Heusler Ni2TiIn by PBE -> local spin moment on Ni 0.00 μ_B, local spin moment on Ti 0.00 μ_B